DFT results

cubic BaSr3Pd (space group Pm-3m)
functional: PET-OMAD-S (machine-learned potential)
remark: without LO-TO splitting
highest phonon wavenumber at q = 0 (without LO–TO splitting): 137 cm⁻¹

Ga2AlAsBi2 (space group P3m1)
functional: PBEsol
remark: without LO-TO splitting
highest phonon wavenumber at q = 0 (without LO–TO splitting): 335 cm⁻¹

tetragonal SrZn2GaSi (space group I4mm)
functional: PBEsol
remark: without LO-TO splitting
highest phonon wavenumber at q = 0 (without LO–TO splitting): 320 cm⁻¹

rhombohedral RbBaSrO6I (space group R3), keeping the CsBaSrO6I lattice
functional: PBEsol
remark: without LO-TO splitting
highest phonon wavenumber at q = 0 (without LO–TO splitting): 664 cm⁻¹

tetragonal Mg2Y3Sc (space group P4/mmm)
functional: HSE06
remark: without LO-TO splitting
highest phonon wavenumber at q = 0 (without LO–TO splitting): 219 cm⁻¹

monoclinic Cs2NaRhI4Br2 (space group C2/m), keeping the Rb2NaRhI4Br2 lattice
functional: r2SCAN
remark: without LO-TO splitting
highest phonon wavenumber at q = 0 (without LO–TO splitting): 233 cm⁻¹

rhombohedral ordered Mg0.25Zn0.75S0.5Te0.5 (space group R3m)
functional: PET-OMat-S (machine-learned potential)
remark: without LO-TO splitting
highest phonon wavenumber at q = 0 (without LO–TO splitting): 325 cm⁻¹

LaIr2B2N (space group I4/mmm), -0.8% uniaxial strain along [001]
functional: r2SCAN
remark: without LO-TO splitting
highest phonon wavenumber at q = 0 (without LO–TO splitting): 1097 cm⁻¹

trigonal ordered In0.25Ga0.75P0.75Sb0.25 (space group P3m1), +1.6% (11-20) biaxial strain, out-of-plane dimension fixed
functional: r2SCAN
remark: without LO-TO splitting
highest phonon wavenumber at q = 0 (without LO–TO splitting): 348 cm⁻¹

rhombohedral ordered Mg0.2Hg0.2Zn0.6Te (space group R3m)
functional: r2SCAN
remark: without LO-TO splitting
highest phonon wavenumber at q = 0 (without LO–TO splitting): 280 cm⁻¹

CaMg2Hg2 (space group I4/mmm)
functional: r2SCAN
remark: without LO-TO splitting
highest phonon wavenumber at q = 0 (without LO–TO splitting): 267 cm⁻¹

tetragonal MoPtAl2 (space group P4/mmm)
functional: HSE06
remark: without LO-TO splitting
highest phonon wavenumber at q = 0 (without LO–TO splitting): 345 cm⁻¹

monoclinic AlSbO4 (space group P21/c)
functional: PBEsol
remark: without LO-TO splitting
highest phonon wavenumber at q = 0 (without LO–TO splitting): 788 cm⁻¹

tetragonal ordered Cs0.5K0.5HBr2 (space group I422), keeping the CsKH2Cl4 lattice
functional: PBEsol
remark: doubtful: two programs disagree under PBEsol; without LO-TO splitting
highest phonon wavenumber at q = 0 (without LO–TO splitting): 1101 cm⁻¹

tetragonal MnOsAl (space group P4/nmm), uniaxial [100] strain of -2%
functional: PBEsol
remark: without LO-TO splitting
highest phonon wavenumber at q = 0 (without LO–TO splitting): 358 cm⁻¹

Ga3B2P5 (space group Imm2)
functional: r2SCAN
remark: without LO-TO splitting
highest phonon wavenumber at q = 0 (without LO–TO splitting): 692 cm⁻¹